DFT results

[HSE06@PBE] ordered Ga0.5Al0.5N (space group P3m1), biaxially strained by +2% in the (0001) plane, cell otherwise fixed: calculated band gap = 3.9 eV
[HSE06] WHfO4 (space group Pnc2): calculated band gap = 0.0 eV
[MS2] GaHF2 (space group P4/mmm), on the lattice of ScHF2: calculated band gap = 0.2 eV
[PBE+D3(BJ)] high quartz (SiO2), (10-10)-plane biaxial strain: +0.75%: calculated band gap = 5.5 eV; vs experiment: unstrained SiO2 (phase not stated): band gap 9.0 eV (indirect)